Computed values

1. Cs2AcLaSeS3 (Pm): DFT-PBEsol polycrystalline shear modulus in the Voigt-Reuss-Hill approximation 19.87 GPa, polycrystalline Young's modulus (Hill) 50.55 GPa, highest phonon frequency at q = 0 for the cell used in the calculation 232.1 cm^-1, E_mix (ref. Cs2AcLaS4 and Cs2AcLaSe4, both P2/m) 1.174 meV/atom, Poisson's ratio (Voigt–Reuss–Hill average) 0.272, longitudinal sound velocity vl (polycrystalline) 3.563 km/s
2. trigonal NiRe2O8 (#164), biaxial ε∥ = +1%, (0001) plane: SCAN+rVV10 maximum spin magnetic moment on a single atom 1.708 μ_B, elastic strain energy 0.846 meV/atom, mean in-plane stress σ∥ (positive = tensile) 0.898 GPa
3. orthorhombic FrCsPtH2 (#63): DFT (r2SCAN) mean separation ⟨d⟩ between cesium and its 5 closest neighbors 3.181 Å
4. NH4At (Imm2), -2% biaxial strain in the (001) plane: DFT-PBEsol elastic strain energy 0.926 meV/atom, mean in-plane stress σ∥ (positive = tensile) -0.462 GPa